Q: What does r2SCAN + harmonic transition-state theory give for interstitial N diffusion in tantalum hemicarbide [P-3m1] (in the fastest direction, within the (001) plane) (remark: not checked against measurements; one saddle of the network is mostly a move of host atoms, with an assumed prefactor)?
A: The log10 of the diffusivity in m²/s (100 °C) is -40.2, the log10 of the diffusivity in m²/s (400 °C) is -25.0, the log10 of the diffusivity in m²/s (800 °C) is -17.9, the activation energy of diffusion (Arrhenius slope at 400 °C) is 2.53 eV and the log10 of the diffusion prefactor D0 in m²/s (400 °C) is -6.1.